| formula | space group | system | method | remark | result |
|---|---|---|---|---|---|
| TaGe | Pnma | spin-orbit: if heavy | the bands' velocities (r2SCAN, with PBEsol's spin-orbit correction) | - | plasma energy in r2SCAN, with any correction for spin-orbit coupling 3.59 eV |
| YTa7O19 | P-6c2 | - | r2SCAN with the gap of HSE06, with independent particles | - | highest principal refractive index at 450 nm 2.30 |
| BiSbTe3 | R-3m | (10-14) surface | r2SCAN+rVV10 | - | surface energy 0.47 J/m² |
| CaBeO2 | P3121 | - | HSE06 | - | lattice thermal conductivity in its best direction at 300 K by the Boltzmann equation in HSE06 10.16 W/(m K); rise in the lattice thermal conductivity in HSE06 at 300 K with one isotope of each element 0.77 % |
| CaCuSF | P4/nmm | - | HSE06 | - | calculated least direct gap 2.81 eV; density 4.20 g/cm³; energy above competing phases 6 meV/atom |
| (0 2 1) Sr2Ni5Zn5 surface | Cmmm | spin polarisation off | r2SCAN | - | surface energy 1.14 J/m² |
| B2 RuAl | Pm-3m | gap: HSE06 | r2SCAN, with independent particles | - | thickness for an optical density of 3 at 193 nm 130 nm; film's refractive index n at 193 nm 2.26; film's extinction coefficient k at 193 nm 0.80 |
| Sc4TeS5 | C2/m | - | r2SCAN | without scattering by electrons | lattice thermal conductivity along a at 300 K by the Boltzmann equation in r2SCAN 3.64 W/(m K); lattice thermal conductivity along b at 300 K by the Boltzmann equation in r2SCAN 6.81 W/(m K); lattice thermal conductivity along c at 300 K by the Boltzmann equation in r2SCAN 2.66 W/(m K); mean lattice thermal conductivity with one isotope of each element at 300 K by the Boltzmann equation in r2SCAN 4.29 W/(m K); lattice thermal conductivity in its best direction at 300 K by the Boltzmann equation in r2SCAN 6.81 W/(m K) |